First-principles data

orthorhombic ordered InAs0.25P0.75 (210) (Pmn21, orthorhombic) by r2SCAN+rVV10 => surface energy 0.71 J/m²
trigonal AlInS3 (10-10) (P31c, trigonal) by r2SCAN+rVV10 (remark: perhaps lowered by a distortion) => surface energy 0.71 J/m²
hexagonal Laves phase Co3Mn2Ge (20-21) by r2SCAN => surface energy 2.00 J/m²
trigonal Pd2Ni (0001) (P-3m1, trigonal) by r2SCAN => surface energy 1.25 J/m²
triclinic InCd8Cu15Si8Te8S24 (010) (P1, triclinic) by r2SCAN => surface energy 0.38 J/m²
trigonal SbTe3 (11-21) (P-3m1, trigonal) by r2SCAN+rVV10 => surface energy 0.29 J/m²
rhombohedral CS14 (10-11) (R-3m, rhombohedral) by r2SCAN+rVV10 => surface energy 0.14 J/m²
orthorhombic NiMn3Sb3 (111) (Pnma, orthorhombic) by r2SCAN => surface energy 0.69 J/m²
tetragonal Ni3YP3 (105) (I4/mmm, tetragonal), non-spin-polarized by r2SCAN => surface energy 1.11 J/m²
rhombohedral Co8V5Ti3Li3Si8 (11-20) (R3m, rhombohedral), non-spin-polarized by r2SCAN => surface energy 2.49 J/m²
orthorhombic PdK2Sb2 (130) (Cmcm, orthorhombic) by r2SCAN (remark: may be polar) => surface energy 0.35 J/m²
monoclinic In14MnMgLiAs16 (101) (C2, monoclinic) by r2SCAN => surface energy 0.59 J/m²